Simulation summary

1. NbB$_2$ in P6$_3$/mmc: DFT-PBEsol volume per atom 9.7 A^3/atom
2. CsCl-type LaIn: optB88-vdW volume per atom 30.7 A^3/atom
3. LuZnPO in R-3m, [1-100] axis strained uniaxially by -0.8%: MACE-MPA-0 (machine-learned potential) volume per atom 16.0 A^3/atom
4. Be$_2$Zn$_3$S$_5$ in R3m: DFT-PBEsol volume per atom 17.2 A^3/atom
5. SrScSb in P4/nmm: DFT-PBEsol volume per atom 29.1 A^3/atom
6. Mg2In3GaO8 in R-3m: DFT-PBEsol volume per atom 12.2 A^3/atom
7. Na$_2$LaBiTe$_3$S in Pm: PET-OMat-S (machine-learned potential) volume per atom 32.3 A^3/atom
8. BiGaSeO$_6$ in P312: PET-OMat-S (machine-learned potential) volume per atom 12.5 A^3/atom